First-principles data

## Ru2Al3 [I4/mmm], Pd on Al's site, the lowest of the inequivalent sites, rich limits set by the pure elements or spontaneous vacancies, ignoring other compounds
r2SCAN results
remark: not checked against measurements
dissolution energy of Pd from bulk Pd (Ru-rich): 0.55 eV
dissolution energy of Pd from bulk Pd (Al-rich): 1.82 eV

## C [Fd-3m], N on C's site at the intrinsic stacking fault on (111), charge 0, with its carrier, as in a heavily doped crystal
r2SCAN results
remark: not checked against measurements
segregation energy at the site closest to the fault plane (negative = bound): -0.210 eV

## 4H-SiC [P63mc], Rh on Si's site, 4H polytype, charge -1, spin 1, on the hexagonal site of Si, about Cs symmetry, nucleus: C with 4 Si at 1.88 to 1.90 Å, 4.76 Å from the atom with the most spin
r2SCAN on HSE06 geometries results
remark: the ground state is unsure
Voronoi spin population of the atom: 0.022 electrons

## clean Mo(110) surface, band of the O-C stretch of CH3 bonded to O (one mode per cell) at the reacting site before the step OMe* + H* → MeOH (earlier: MeOH dissociates at a bond to H), 1.1 nm² cell
r2SCAN+rVV10 results
remark: not checked against measurements
IR intensity per cell with the field normal to the surface: 50 km/mol

## a-In–Ga–Zn–O with cation ratio In:Ga:Zn = 5:1:6, Zn atom (bonded to 4 O at 1.94 to 2.02 Å), defect-free, quenched sample 5
r2SCAN results
remark: such values missed their lab check; a learned potential made the glass
⁶⁷Zn NMR quadrupolar coupling parameter C_Q: 22.4 MHz
EFG asymmetry parameter η: 0.16

## Nb [No. 229], diffusion of interstitial Mn
r2SCAN results
Bader charge of Mn in the lowest-energy configuration: -1.01 e
magnetic moment of the manganese atom in the minimum-energy configuration: 0 μ_B
defect relaxation volume in the ground state: 17.3 Å^3
minimum Mn-Nb distance in the ground state: 2.18 Å

## fluorite CaF<sub>2</sub>, V<sub>Ca</sub>-mediated Ni<sub>Ca</sub> diffusion, path: the lowest for long-range travel, charge -2
PBEsol results
remark: a rival form or path lies close; the supercell may bias an open shell's anisotropy; not checked against measurements
dE_m/dε for in-plane biaxial strain, (001) plane (ε > 0 in tension, min. over orientations): -161 meV/%
dE_m/dε for in-plane biaxial strain, (001) plane (ε > 0 in tension, max. over orientations): -4 meV/%
min. dE_m/dε over orientations (uniaxial stress ∥ [110], tensile ε > 0): -77 meV/%
max. dE_m/dε over orientations (uniaxial stress ∥ [110], tensile ε > 0): 75 meV/%

## zincblende GaP, Ga antisite on the P site, charge +1, spin 3/2, about Td symmetry, nucleus: P with 4 Ga at 2.34 to 2.37 Å, 3.88 Å from the atom with the most spin, mean of 12 alike
PBEsol on HSE06 geometries results
remark: the ground state is unsure
Voronoi spin population of the atom: 0.062 electrons

## Pca2₁ HfO<sub>2</sub> with 3.12% Y on cation sites and 1.56% H on anion sites, stress-free, one quasi-random Hf31YO63H cell, uniform polarization reversal with the polar and spacer layers swapping roles
r2SCAN results
remark: not checked against measurements
ΔE between final and initial polarization states, E<sub>final</sub> − E<sub>initial</sub>, with dopants kept on their original sites: 10.7 meV per formula unit
P<sub>s</sub> along c (ΔP/2): 50.6 μC/cm2

## clean, 2×1-reconstructed (001) face of germanium, band of the wag of SiH2 bonded to C and Ge (mixed with the rock of CH3 bonded to Si; Si-C stretch of CH3 bonded to Si; one mode per cell) at the reacting site after the step SiH3CH3(g) → SiH2CH3* + H* (at the two atoms of one dimer (bare Ge and bare Ge)), 2.6 nm² cell
rev-vdW-DF2 results
remark: not checked against measurements; the product may have lower forms
IR intensity per cell with the field normal to the surface: 8.6 km/mol

## amorphous Al<sub>2</sub>O<sub>3</sub> with surface OH, after rearrangement, recoil ejection of Al(OH) from the surface, kick along the outward normal to the group Al(OH) as a whole, which has 3 Al-O bonds to the surface and whose Al lies 1.63 Å below the highest atom, 1.11 nm² cell at 0 K, one trajectory after a recoil of 17.14 eV
r2SCAN molecular dynamics results
remark: a learned potential made the glass
potential energy gain after 6.26 fs: 1.80 eV
potential energy gain after 12.77 fs: 4.40 eV
potential energy gain after 19.71 fs: 6.76 eV
potential energy gain after 28.73 fs: 8.77 eV
potential energy gain after 40.56 fs: 9.61 eV
potential energy gain after 58.51 fs: 10.12 eV

## Co<sub>35</sub>W<sub>65</sub> (amorphous), melt-quenched, begun with parallel moments, atoms at rest, two spin channels in parallel
LDA + Kubo-Greenwood on PBEsol geometries results
remark: the same calculation in PBEsol missed its lab check on glasses; spin mixing could raise it; not fully relaxed; a learned potential made the glass
residual resistivity: 119 micro-ohm cm

## Sb_Si substituent at a Si dangling-bond site with three N back-bonds near the Si<sub>3</sub>N<sub>4</sub>/polar-GaN interfaces, 5.1 Å into the amorphous Si3N4 from interface 2, the N face, (000-1), of GaN against Si3N4
HISS results
remark: one site in one model; the same calculation in HSE06 missed its lab check
0/-1 trap level above the GaN valence band edge: 3.12 eV
-1/-2 trap level above the GaN valence band edge: 3.85 eV

## reaction Rh(acac)(cod)* → Rh(cod)* + acac* on Rh(211) precovered with 7.9 NH per nm², 1.78 nm² cell, acac: acetylacetonate, cod: 1,5-cyclooctadiene
optB88-vdW//rev-vdW-DF2 results
remark: the same calculation in rev-vdW-DF2 missed its lab check on clean surfaces' barriers
E<sub>a</sub> from the adsorbed reactant: 0.98 eV

## an O vacancy near the interface of Al2O3 on In0.5Ga0.5As(110), 4.2 Å into the amorphous Al2O3 from interface 2, the lower (110) face of In0.5Ga0.5As against Al2O3, at a site bonded to 3 Al
HISS results
remark: one site in one model; one charge is only metastable; includes a wider rearrangement of the stack; a lower structure may be missing; the same calculation in HSE06 missed its lab check
+2/+1 trap level above the In<sub>0.5</sub>Ga<sub>0.5</sub>As valence band edge: 1.17 eV

## clean h-La<sub>2</sub>O<sub>3</sub>(0001) surface, N atom (bonded to 2 C and Si, and to La of the surface; one of 2 alike) of intact adsorbed SiMe2(NMe2)2, coverage 0.83 per nm²
PBEsol ΔSCF on r2SCAN+rVV10 geometries results
remark: not checked against measurements; a little less sure, as it converged slowly
ΔE<sub>b</sub>(N 1s) vs. N bound to 2 C and one Si in gaseous (CH3)2Si[N(CH3)2]2: -1.60 eV

## β-Ga<sub>2</sub>O<sub>3</sub>, complex formed by an O vacancy and a Li-on-Ga substitution, charge 0, on the O site with 3 Ga at 1.84 to 1.94 Å and the Ga site with 4 O at 1.84 to 1.87 Å, atom: Li with 3 O at 1.79 to 1.82 Å, part of the defect
PBEsol ΔSCF on r2SCAN geometries results
remark: such values missed their lab check, which had only other elements
Li 1s BE shift referenced to the lithium-on-gallium defect with charge -2: 0.44 eV

## isolated Mn adatom at the A-type step (square microfacet) of Pd(111)
RPBE results
remark: the slab's magnetism may be an artefact
energy at the lower step edge relative to the terrace: -0.760 eV

## indium zinc oxide (amorphous, 2 In per 1 Zn), O atom (of a hydroxyl; neighbours In at 2.27 Å (which has 6 O), In at 2.31 Å (4 O), In at 2.32 Å (6 O); H at 0.983 Å; 0.98 Å from the defect) at interstitial H (charge -1; as a hydroxyl; nearest metals Zn at 2.4 Å, In at 2.6 Å, In at 2.7 Å, Zn at 2.8 Å and In at 2.9 Å)
r2SCAN ΔSCF results
remark: a learned potential made the glass; it may ionize in a larger cell; metals trap two of the electrons, and in HSE06 such forms are almost never as stable as charge +1; includes a lasting rearrangement of the glass; without the cell's charged background, about 0.2 eV higher per unit of positive charge
O 1s core-level binding energy shift relative to the O average in the defect-free film: 1.26 eV

## indium zinc oxide (amorphous, 1 In per 5 Zn), O atom (neighbours Zn at 1.94 Å (which has 3 O), Zn at 1.98 Å (4 O), Zn at 2.05 Å (4 O), Zn at 2.25 Å (3 O); 2.91 Å from the defect) at an O vacancy (charge 0; the missing O was bonded to 1 In and 3 Zn; nearest metals Zn at 1.5 Å, Zn at 2.0 Å, Zn at 2.4 Å, In at 2.5 Å and Zn at 3.1 Å)
r2SCAN results
remark: not checked against measurements; a learned potential made the glass; with the core hole its sign may differ
O 1s XPS binding energy shift (initial-state approximation) referenced to the mean of all O sites in the defect-free film: -0.11 eV
initial-state O 1s core-level shift (CLS) from the same atom's binding energy in the pristine structure: 0.19 eV

## MoI<sub>2</sub>* + H* -> MoI* + HI* step on the Si-terminated Mo<sub>5</sub>Si<sub>3</sub>(110) slab
harmonic transition-state theory on rev-vdW-DF2 results
remark: this method missed its lab check on barriers; the path's real top is probably higher; only an estimate, as no saddle converged
log10 of the forward reaction rate per site in s⁻¹ at unit coverages and 200 °C: -15.7
log10 of the forward reaction rate per site in s⁻¹ at unit coverages and 300 °C: -10.6
log10 of the forward reaction rate per site in s⁻¹ at unit coverages and 400 °C: -7.0
log10 of the reverse rate coefficient in s⁻¹ per surface site at 300 °C, for unit coverages of the reacting species: 11.4

## reaction Si2Cl6* → 2 SiCl3* on Mo/Si-terminated tetragonal MoSi2(110)
rev-vdW-DF2 results
remark: the barrier may be too low, as DFT didn't follow the whole path; it probably has a faster way to split
stretched Si–Si distance of the dissociating bond in the transition state: 3.24 Å
ν‡ (magnitude of the imaginary frequency, fixed slab): 54 cm^-1
net charge on the adsorbate at the saddle point (Bader partitioning): -0.96 e
zero-point energy correction to the forward activation energy: -0.02 eV

## indium gallium oxide (amorphous, 2 In per 1 Ga), In atom (bonded to 5 O; to 6 O without the defect; 2.57 Å from the defect) at an O vacancy holding two H (charge +2; as one H on metal and a hydroxyl; the missing O was bonded to 2 In and 2 Ga; nearest metals Ga at 1.8 Å, Ga at 1.9 Å, In at 2.7 Å, In at 3.2 Å and Ga at 3.5 Å)
HSE06 on r2SCAN geometries results
remark: such values missed their lab check, which had only other elements; a learned potential made the glass; includes a lasting rearrangement of the glass
C_Q(¹¹⁵In): 331 MHz

## an O vacancy in amorphous Al-Sn-Zn oxide (Al:Sn:Zn = 1:2:4), 12 sampled sites that can trap electrons, Fermi level at the conduction band minimum
HISS results
remark: a learned potential made the glass; not checked against measurements
fraction of sites with stable charge state 0: 100 %

## m-HfO<sub>2</sub>, Se-on-O substitution, charge +1, spin 1/2, on the O site with 3 Hf at a mean 2.08 Å, about C1 symmetry, nucleus: Hf with 6 O at 2.04 to 2.27 Å and 1 Se at 2.52 Å, 2.52 Å from the atom with the most spin
r2SCAN on HSE06 geometries results
remark: this charge is never the stable one
Voronoi spin population of the atom: 0.030 electrons

## ethyl alcohol adsorbed on bare ZrN(100), coverage 0.73 per nm², intact
r2SCAN+rVV10 results
remark: this method missed its lab check
energy of adsorption, negative when adsorption is favorable: -1.01 eV

## individual Cl atom on the (100) surface of Pt
transition-state theory on r2SCAN+rVV10 results
remark: this method missed its lab check on barriers
adatom hop rate per path along the easy diffusion direction at 25 °C: 2.5e+08 s⁻¹
adatom hop rate per path along the easy diffusion direction at 100 °C: 1.9e+09 s⁻¹
adatom hop rate per path along the easy diffusion direction at 250 °C: 1.8e+10 s⁻¹
adatom hop rate per path along the easy diffusion direction at 400 °C: 6.5e+10 s⁻¹

## TiAl [No. 123], freestanding 1.39-nm-thick (111)-oriented thin film, indices of the four-atom cell, 6 atomic layers, 300 K, current along [11-2]
RPBE on rescaled r2SCAN geometries results
remark: not checked against measurements; a lower magnetic state may have been missed
width-normalized ballistic conductance at ΔE<sub>F</sub> = -0.2 eV: 8.50 G₀/nm
width-normalized ballistic conductance at ΔE<sub>F</sub> = -0.1 eV: 8.03 G₀/nm
width-normalized ballistic conductance at ΔE<sub>F</sub> = +0.1 eV: 8.22 G₀/nm
width-normalized ballistic conductance at ΔE<sub>F</sub> = +0.2 eV: 9.09 G₀/nm

## the reaction Co2(CO)8(g) + SiH2I2(g) → Co2Si(s) + 8 CO(g) + 2 HI(g)
ωB97M(2) with measured sublimation enthalpies and rev-vdW-DF2's formation energy of the solid results
remark: the same calculation in ωB97M-V missed its lab check
enthalpy change of the reaction at 298 K: 8.21 eV

## Cs adatom on a freestanding 2H-MoS<sub>2</sub> monolayer
r2SCAN+rVV10 results
remark: a shallow level, mostly set by the cell's size; depends on the cell's size; such values missed their lab check
(0/1+) charge transition level above the VBM: 1.41 eV
(0/1+) charge transition level below the CBM: 0.36 eV
(+1/0) transition level referenced to vacuum: -4.75 eV

## ScAl [No. 221], free-standing [111] nanowire (d = 0.77 nm), 14 atoms per repeat, as Al7Sc7
PBEsol on rescaled r2SCAN geometries results
remark: not checked against measurements; partly reconstructed from the ideal cut
energy per atom relative to the bulk crystal at 0 K: 0.989 eV atom⁻¹
excess energy normalized by the nominal surface area at 0 K: 1.60 J m-2

## gallium zinc oxide (amorphous, 5 Ga per 1 Zn), Ga atom (bonded to 4 O; 3.28 Å from the defect) at an O vacancy (charge +2; the missing O was bonded to 3 Ga; nearest metals Ga at 1.8 Å, Ga at 1.9 Å, Ga at 2.6 Å, Ga at 3.2 Å and Ga at 3.3 Å)
r2SCAN results
remark: not checked against measurements; a learned potential made the glass; includes a lasting rearrangement of the glass; without the cell's charged background, about 0.2 eV higher per unit of positive charge; with the core hole its sign may differ
Ga 1s XPS binding energy shift (initial-state approximation) referenced to the mean of all Ga sites in the defect-free film: -0.12 eV
initial-state Ga 1s core-level shift (CLS) from the same atom's binding energy in the pristine structure: 0.19 eV